## gas-phase dissociative ionization e⁻ + SiMe3(StBu) → SiMe2(StBu) + CH3⁺ + 2 e⁻
PBE0-D3(BJ)//ωB97X-D3(BJ) results
remark: not checked against measurements
Eth (thermochemical, 0 K): 13.63 eV

## the gas-phase dissociative ionization e⁻ + SnMe2(OH) → SnMe2 + OH⁺ + 2 e⁻
B2GP-PLYP-D3(BJ)//ωB97X-D3(BJ) results
remark: not checked against measurements
Eth (thermochemical, 0 K): 15.72 eV

## loss of H⁻ from InH(NH2)2 on gas-phase electron attachment to leave neutral In(NH2)2
B2GP-PLYP-D3(BJ)//ωB97X-D3(BJ) results
remark: not checked against measurements
Eth (thermochemical, 0 K): 2.43 eV

## reaction SiHFBrI(g) + e⁻ → SiHFBr⁺(g) + I(g) + 2e⁻
PBE0-D3(BJ)//ωB97X-D3(BJ) results
remark: not checked against measurements
Eth (thermochemical, 0 K): 11.20 eV

## gas-phase dissociative electron attachment e⁻ + TiCl3(NHtBu) → TiCl2(NHtBu)⁻ + Cl
PBE0-D3(BJ)//ωB97X-D3(BJ) results
remark: not checked against measurements
Eth (thermochemical, 0 K): 2.83 eV

## dissociative attachment of a free electron to InF3 (gas phase, products InF2⁻ and F)
CCSD(T)//ωB97X-D3(BJ) results
remark: not checked against measurements
Eth (thermochemical, 0 K): 1.21 eV

## the gas-phase ion-pair formation e⁻ + pyrazine → C4H3N2⁺ (SMILES [c]1cnccn1) + H⁻ + e⁻
CCSD(T)//ωB97X-D3(BJ) results
remark: not checked against measurements
Eth (thermochemical, 0 K): 11.79 eV

## gas-phase dissociative electron attachment e⁻ + Cr(acac)2 → Cr(acac)⁻ + acac, acac: acetylacetonato
r2SCAN-D4//ωB97X-D3(BJ) results
remark: not checked against measurements
Eth (thermochemical, 0 K): 4.67 eV

## reaction Zr(SH)3(g) + e⁻ → Zr(SH)2⁺(g) + SH(g) + 2e⁻
ωB97M-V//ωB97X-D3(BJ) results
remark: not checked against measurements
Eth (thermochemical, 0 K): 10.78 eV

## the gas-phase dissociative ionization e⁻ + In(allyl)Me → In(allyl) + CH3⁺ + 2 e⁻
PBE0-D3(BJ)//ωB97X-D3(BJ) results
remark: not checked against measurements; a structure keeps a stray imaginary mode
Eth (thermochemical, 0 K): 10.83 eV

## the gas-phase dissociative electron attachment e⁻ + GaMe2(CH2Ph) → GaMe(CH2Ph) + CH3⁻
B2GP-PLYP-D3(BJ)//ωB97X-D3(BJ) results
remark: not checked against measurements
Eth (thermochemical, 0 K): 3.19 eV

## reaction InBr2I(g) + e⁻ → InBr2⁺(g) + I⁻(g) + e⁻
PBE0-D3(BJ)//ωB97X-D3(BJ) results
remark: not checked against measurements
Eth (thermochemical, 0 K): 7.43 eV